formula & space group & system & method & remark & substitution energy [eV] \\
\hline
Ag$_{2}$La$_{2}$O$_{5}$ & C2/m & Hg at the Ag position, 1 of 8 replaced & DFT (PBEsol) & - & -0.09 \\
SiC$_{2}$N$_{4}$ & Pn-3m & Ni at the C position, 1 of 16 replaced & DFT (PBEsol) & - & 4.21 \\
MgCd4S2Se3 & Cm & Zn substituting for Cd (site 2 of 4), 1 in 12 & HSE06 hybrid DFT & doubtful: it includes the strain energy of another functional's geometry & -0.12 \\
Y4CSn2 & I4/mmm & Sb substituting for Sn, 1 in 10 & HSE06 hybrid DFT & - & -0.54 \\